DFT results

unsupported 8-cation-layer HfO2 (100) slab cleaved from the tetragonal P42/nmc phase, indices for (a, b, c) = (3.6, 3.6, 5.2) Å, substitutional NH on O sites, 1 per 37 Å² on each side; r2SCAN+rVV10 (remark: not checked against measurements; it may have no barrier to the lower form; rough, as the bare film leaves this phase; only metastable); energy of reaction of the bare film with NH3 to release H2O, per O replaced by NH (exothermic if negative): 1.661 eV
a free-standing (001) film of 2 cation layers cut from monoclinic (P21/c) Hf0.5Zr0.5O2, Hf and Zr in alternate planes, with 2 × (O replaced by 2 F) on each face per 27 Å² cell; r2SCAN on r2SCAN+rVV10 geometries (remark: not checked against measurements; the bare film is only metastable); energy of the exchange reaction between the bare film and HF, evolving H2O, per O replaced by 2 F (negative if exothermic): -2.509 eV
free-standing ZrO2 slab (parent phase: polar orthorhombic Pca21, orientation: (101), cation layers: 8), c as the polar axis, uptake of 3 H2O per surface plus transfer of 1 H⁺ from the positive to the negative surface, cell area 37 Å²; r2SCAN+rVV10 (remark: not checked against measurements; the bare film is only metastable); change in total energy per cell when the adsorbate-free film takes up H2O (negative if stabilizing): -10.409 eV